Simulation summary

formula; functional; remark; harmonic free energy of adsorption at 10 Pa (200 °C) [eV]; harmonic free energy of adsorption at 10 Pa (300 °C) [eV]; harmonic free energy of adsorption at 10 Pa (400 °C) [eV]
TaH3Cp2 adsorbed on N-terminated ε-TaN(10-11); rev-vdW-DF2; "this method missed its lab check on binding energies; an adsorbate's ring lies on the surface, and has nearly left its metal"; -2.13; -1.84; -1.54